Computed values

[DFT-LDA] CoCuNiSn (space group F-43m): net moment = 0.1 μB per atom